Simulation summary

r2SCAN+rVV10 gives the etch step (*O)Si(OH)3 + H2O(g) → *OH + Si(OH)4(g) (H2O breaking the last Si-O back bond; once the site has reacted with 2 H2O) on amorphous SiO2 slab terminated with OH at an areal density of 4.1 nm⁻² (Si center with Si-O distances of 1.62, 1.63, 1.63 and 1.63 Å before reaction, 1.63 Å bond cleaved, 1.45 nm² simulation cell) (remark: one patch of a glass that a learned potential made; one site of one small amorphous model; the surface is metastable, as it has a lower form) a new O-H bond length in the product of 0.97 angstrom.